Computed values

gaseous [NbCl5]2, name: niobium pentachloride dimer
functional: ωB97X-D3(BJ)
ZPVE: 0.414 eV

gaseous GeF4(py)⁻, doublet, anion of: tetrafluoro(pyridine)germanium
functional: ωB97X-D3(BJ)
ZPVE: 2.682 eV

gaseous ZnMe2(OMe2)⁺, doublet, cation of: (dimethyl ether)dimethylzinc
functional: ωB97X-D3(BJ)
ZPVE: 4.126 eV

gaseous Ir(acac)(C4H6)⁺, doublet, cation of: (acetylacetonato)(butadiene)iridium
functional: ωB97X-D3(BJ)
ZPVE: 5.549 eV

gaseous NHF⁺, singlet, cation of: fluorohydridonitrogen
functional: ωB97X-D3(BJ)
remark: a ground state's spin is unsure
ZPVE: 0.366 eV

gaseous MoCpBr2⁺, triplet, cation of: dibromo(cyclopentadienyl)molybdenum
functional: ωB97X-D3(BJ)
ZPVE: 2.395 eV

gaseous W(O)Me, name: methyloxotungsten
functional: ωB97X-D3(BJ)
ZPVE: 1.005 eV
harmonic wavenumber of the lowest-frequency vibration: 114 cm⁻¹
highest vibrational frequency in the harmonic approximation: 3146 cm⁻¹

gaseous Mo(O)MeCl⁻, doublet, anion of: chloro(methyl)oxomolybdenum
functional: ωB97X-D3(BJ)
ZPVE: 1.031 eV
harmonic wavenumber of the lowest-frequency vibration: 29 cm⁻¹
highest vibrational frequency in the harmonic approximation: 3085 cm⁻¹

gaseous MoO2ClI⁺, doublet, cation of: chloroiododioxomolybdenum
functional: ωB97X-D3(BJ)
ZPVE: 0.234 eV
harmonic wavenumber of the lowest-frequency vibration: 38 cm⁻¹
highest vibrational frequency in the harmonic approximation: 1126 cm⁻¹

gaseous WH2F2⁻, quartet, anion of: difluorodihydridotungsten
functional: ωB97X-D3(BJ)
remark: a ground state's spin is unsure
ZPVE: 0.404 eV
harmonic wavenumber of the lowest-frequency vibration: 106 cm⁻¹
highest vibrational frequency in the harmonic approximation: 1806 cm⁻¹

gaseous Ru(O)H⁺, triplet, cation of: hydridooxoruthenium
functional: ωB97X-D3(BJ)
remark: a ground state's spin is unsure
ZPVE: 0.242 eV

gaseous SnI4, name: tin tetraiodide
functional: ωB97X-D3(BJ)
ZPVE: 0.075 eV
harmonic wavenumber of the lowest-frequency vibration: 44 cm⁻¹
highest vibrational frequency in the harmonic approximation: 250 cm⁻¹